DFT results

crystal & symmetry & system & functional & mean outward shift of the defect site's first shell of neighbours [Å] & largest shift of a host atom [Å] \\
\hline
cubic PbGe & F-43m, no. 216 & neutral lead-on-germanium antisite, 32 atoms per supercell & DFT-PBE & 0.180 & 0.180 \\
rock salt TiC & - & neutral titanium vacancy, 32 atoms per supercell & DFT-PBEsol & 0.050 & 0.050 \\
hexagonal MgBC & P-6m2, no. 187 & neutral carbon-on-boron antisite, 36 atoms per supercell & DFT-PBEsol & -0.070 & 0.086 \\
BaPbNb2O6 & P4/mmm & neutral Pb vacancy, 40-atom cell & DFT-PBEsol & 0.050 & 0.070 \\